r2SCAN+D3(BJ) predicts that C₆H₂F₂N₂O in P2₁2₁2₁ (remark: doubtful) has a hole mass (harmonic mean over directions) of 7.524 m_e. PBEsol gives Fe5 Ir1 in C2/m a mean distance from the Fe site to its 12 nearest neighbours of 2.463 Å. PBEsol predicts that Lu1 P1 Y1 in P4/nmm has a volume of 22 Å³ per atom. rVV10 predicts that C₁₀H₇F₂N₃O in P1̄ (under 2 GPa pressure) (remark: doubtful) has a hole mass (harmonic mean over directions) of 1.881 m_e. SevenNet-l3i5+D3(BJ) (machine-learned potential) gives La6IrO12 in R-3 (+3% biaxial strain in the (0001) plane) a volume of 16 Å³ per atom. r2SCAN+rVV10 gives Ge1 O5 Sc2 Zn1 in P3m1 a volume of 12 Å³ per atom. rVV10 predicts that CSe₂ (carbon diselenide) in P4₂/mnm (remark: doubtful) has a mean electron mass of 0.82 electron masses. optB86b-vdW+SOC predicts that Au2Co2TeO6 in C2/m (+4.5% biaxial strain in the (010) plane, other dimensions held) has a density of states within about 0.4 eV of the Fermi level of 0.532 states/eV per atom, a largest spin moment on one atom of 2.549 μB and a largest orbital moment on one atom, in size of 0.232 μB. PET-OMat-S (machine-learned potential) predicts that Ge2 Nb1 V2 Zr1 in P4mm has a shear modulus (Hill average) of 53.70 GPa, a Young's modulus (Hill average) of 144.9 GPa, an elastic constant C11 of 194.4 GPa, an elastic constant C12 of 184.8 GPa, an elastic constant C13 of 92.78 GPa and an elastic constant C33 of 309.1 GPa. LAK predicts that Ge2 La1 Pt2 Ti1 in P3̄m1 has a density of states within about 0.2 eV of the Fermi level of 0.597 states/eV per atom. G0W0+BSE gives O1 Sr2 Te1 in P4/nmm (under 8 GPa pressure) a median energy of the optical transitions of 6.055 eV. PET-OMat-S (machine-learned potential) gives Br2 Cl2 Rb1 Y1 in R3m an energy of formation of -2.1 eV per atom. mBEEF gives Au4 Ge1 Sb2 Sn1 in Imma (Imma ordered phase, 62% dissimilar pairs) (remark: doubtful: it includes the strain energy of another functional's geometry) an energy relative to the P2/m order of 0.840 meV/atom. HSE06 predicts that V1 W7 in P4/mmm has an energy of formation of -0.1 eV per atom. AM05 gives O2 S1 Sc6 Zr3 in C2/m (+6.75% [001]/[010] shear strain) a density of states within about 0.4 eV of the Fermi level of 0.963 states/eV per atom. PBEsol predicts that Co1 Fe4 Pt3 in C2/m has a density of states within about 0.2 eV of the Fermi level of 0.954 states/eV per atom, a spin polarisation near the Fermi level of -58.84 % and a largest spin moment on one atom of 2.805 μB. BEEF-vdW predicts that LiYbCu2P2 in P-3m1 (remark: doubtful: differences from other cells or methods may come from unequal k-meshes, smearings or other settings) has a density of states within about 0.2 eV of the Fermi level of 0.059 states/eV per atom. MS0 gives B4 Hf2 Nb1 in Immm a density of states within about 0.2 eV of the Fermi level of 0.325 states/eV per atom. HSEsol gives Ag2 Cu1 Ni3 Sn2 in Pm a density of states within about 0.2 eV of the Fermi level of 0.331 states/eV per atom. PBEsol predicts that Fe4 Mn1 Pd4 Pt3 in Pmmm (remark: not the ground state; doubtful: it relaxed to a cell whose proportions differ from the given one's by over 8%) has a volume of 14 Å³ per atom. Measurements on unstrained MgWO4 (wolframite, P2/c) find a band gap of 4.06 eV (direct, optical absorption). PBE0@PBE gives wolframite-type magnesium tungstate (under uniaxial strain of +0.75% in the [100] direction) a calculated smallest direct gap of 5.940 eV. PBEsol gives SnGe4Se2Te3 in R3m a lattice constant a of 4.119 Å, a lattice constant c of 51.41 Å, a density of 6.266 g/cm³ and a mean distance to the nearest neighbour of 2.832 Å. r²SCAN gives Mg2 Pd3 Pt1 in Cmmm ((001)-plane biaxial strain: +1.5%) a lattice constant a of 4.076 Å, a lattice constant b of 12.40 Å, a lattice constant c of 3.687 Å, a density of 10.04 g/cm³, a mean distance to the nearest neighbour of 2.713 Å and a shortest distance from Pd to its first shell of neighbours of 2.676 Å. HSE06+D3 gives AuCl₃ (gold(III) chloride) in P2₁/c a calculated band gap of 2.6 eV.